Computed values

1. GaPt$_3$Ba$_2$ (space group Pmm2), Ge$_\text{Ga}$, 1-in-4 replacement: r2SCAN meta-GGA cell length a 4.279 angstrom, b-axis length 4.617 angstrom, c-axis lattice parameter 7.941 angstrom, doped-site bond distance d$_{avg}$, averaged over the 3 nearest neighbours 2.436 angstrom, ΔV/V (per-atom volumes) -0.150 %
2. TiSiC$_2$ (11-20) surface (space group P3m1), film thickness 6.5 Å: HSE06 hybrid DFT theoretical E$_g$^dir 1.616 eV
3. IrRuMnGe (1 1 0) surface (space group F-43m), film thickness 6.3 Å: DFT (PBEsol) work function 4.79 eV
4. RuO$_2$ (space group Pa-3), Ca$_\text{Ru}$, 1-in-8 replacement: r2SCAN+D3(BJ)-ATM density of states within about 0.4 eV of the Fermi energy 0.585 states/eV per atom